DFT results

## CaNi2P2 (No. 69), in the SmNi2P2 lattice
PBEsol+SOC results
computed bandgap energy: 0.00 eV

## Cd3HgSTe3 (Pm)
r²SCAN results
lowest zone-center optical phonon frequency (negative if imaginary): 19.82 cm-1